DFT results

Within HSEsol, Ba2Au3Sn4Ge in #115 is found to have a density of states N(E) averaged over approximately EF ± 0.4 eV of 0.325 states/eV per atom. Within r2SCAN-L, a neutral Ti-on-Ru antisite (next to 2 Al and 6 Ti) in Ti2Ru3RhAl2 in Pmm2 (32-atom cell) is found to have a density of states N(E) averaged over approximately EF ± 0.4 eV of 0.416 states/eV per atom. Within r2SCAN+D3(BJ)-ATM, Mg3Pd4Sb in #166 is found to have a density of states N(E) averaged over approximately EF ± 0.4 eV of 0.283 states/eV per atom. Within DFT (PBEsol), a Br_S center (next to 2 Cu and 2 Ge) in copper germanium sulfide in #44 (1 in 15) is found to have a density of states N(E) averaged over approximately EF ± 0.4 eV of 0.168 states/eV per atom. Within DFT (PBEsol), a neutral Xe_i center in Ca2Ir3AuGe4 in #115 (30-atom cell) is found to have a density of states N(E) averaged over approximately EF ± 0.4 eV of 0.429 states/eV per atom. rutile iridium oxide was studied in r2SCAN+rVV10, where its density of states N(E) averaged over approximately EF ± 0.4 eV equals 0.457 states/eV per atom. A neutral Ag vacancy in AuAgBiSe3 in P21/m (24-atom cell) was studied in hybrid DFT (HSE06) (remark: doubtful: the cells may differ in a second way, such as a distortion that only some of them made, so their differences needn't come from the stated change), where its density of states N(E) averaged over approximately EF ± 0.4 eV equals 0.071 states/eV per atom. A neutral Nb_Ti center (site 2 of 2) in Ti6NbMoC4 in #160 (24-atom cell) was studied in r2SCAN+SOC, where its density of states N(E) averaged over approximately EF ± 0.4 eV equals 0.681 states/eV per atom. Within SOGGA, a neutral V_C center (site 2 of 4) in W3MoC2 in #10 (36-atom cell) is found to have a density of states N(E) averaged over approximately EF ± 0.4 eV of 0.501 states/eV per atom. TaNbPt4 in #65 was studied in DFT (r2SCAN), where its density of states N(E) averaged over approximately EF ± 0.4 eV equals 0.389 states/eV per atom and its enthalpy of mixing ΔH_mix from the I4/mmm end members TaPt2 and NbPt2 equals 0.010 meV per atom. Within hybrid DFT (HSE06), La2Pd5Si2 in #123 is found to have a density of states N(E) averaged over approximately EF ± 0.4 eV of 0.369 states/eV per atom. Al2In2BN2As3 in #6 was studied in hybrid DFT (HSE06), where its density of states N(E) averaged over approximately EF ± 0.4 eV equals 0.086 states/eV per atom. Within HSE06+D3(BJ), a Sb_Se center (site 5 of 8) in Pt5Se8Te2 in #156 (1 in 24) is found to have a density of states N(E) averaged over approximately EF ± 0.4 eV of 0.210 states/eV per atom. A Ni_Ir center in LaIrAl2 in #160 (1 in 16) was studied in HSEsol, where its density of states N(E) averaged over approximately EF ± 0.4 eV equals 0.548 states/eV per atom. Within HSE12s, CaMgAgAu4 in #119 is found to have a density of states N(E) averaged over approximately EF ± 0.4 eV of 0.285 states/eV per atom and an enthalpy of mixing ΔH_mix from the I-4m2 end members CaMgAg5 and CaMgAu5 of -38.83 meV per atom. Zr2Ti2PdAu in #119 was studied in HISS, where its density of states N(E) averaged over approximately EF ± 0.4 eV equals 0.474 states/eV per atom and its enthalpy of mixing ΔH_mix from the P4/mmm end members Zr4PdAu and Ti4PdAu equals 47.53 meV per atom. Within DFT (PBEsol), a neutral V_Mg center (site 1 of 2) in Mg3Ga in #166 (32-atom cell) is found to have a density of states N(E) averaged over approximately EF ± 0.4 eV of 0.381 states/eV per atom. Within DFT (r2SCAN), a Ga_Al center in Cu2AlS3 in #9 (1 in 6) is found to have a density of states N(E) averaged over approximately EF ± 0.4 eV of 0.504 states/eV per atom. La9Co2Sn3 in #164 was studied in hybrid DFT (HSE06), where its density of states N(E) averaged over approximately EF ± 0.4 eV equals 0.685 states/eV per atom. Within HSEsol, TmFe4Si2 in #136 is found to have a density of states N(E) averaged over approximately EF ± 0.4 eV of 0.388 states/eV per atom, a spin polarization near the Fermi level of -19.52 % and a largest local magnetic moment (spin contribution) of 2.733 μ_B. Within DFT (PBEsol), vanadium substituting for Ti in TiPdGe in #157 (1 in 9) is found to have a density of states N(E) averaged over approximately EF ± 0.4 eV of 0.655 states/eV per atom. Within vdW-DF3-opt1, NiCu6Zn in #123 is found to have a density of states N(E) averaged over approximately EF ± 0.4 eV of 0.364 states/eV per atom. Si substituting for In in InGa3N2As2 in Cmm2 (1 in 4) was studied in DFT (LDA), where its density of states N(E) averaged over approximately EF ± 0.4 eV equals 0.113 states/eV per atom. Ag substituting for Ru in CsCl-type RuSi in Pm-3m (1 in 16) was studied in DFT (PBEsol), where its density of states N(E) averaged over approximately EF ± 0.4 eV equals 0.277 states/eV per atom.